Calculated properties

1. ordered Hg₀.₈Zn₀.₂S in I-4m2, uniaxial strain ε = +1% along [100]: Stillinger-Weber (force field) E(ε) − E(0) 0.558 meV/atom, stress along the uniaxial loading direction (positive for tension) 0.736 GPa
2. In2GaAlP4 in Cm, -3.6% biaxial strain in the (100) plane: r2SCAN+D4 E(ε) − E(0) 32.96 meV/atom, average in-plane stress (σxx + σyy)/2 (tensile > 0) -6.745 GPa
3. ordered Mg₀.₅Zn₀.₅S₀.₇₅Se₀.₂₅ in Pm, uniaxial strain ε = +0.8% along [010]: PET-MAD-S 1.6 (machine-learned potential) E(ε) − E(0) 0.309 meV/atom, stress along the uniaxial loading direction (positive for tension) 0.561 GPa
4. K2NaIrH6 in Fm-3m, -0.8% biaxial strain in the (110) plane: LDA E(ε) − E(0) 0.509 meV/atom, average in-plane stress (σxx + σyy)/2 (tensile > 0) -0.673 GPa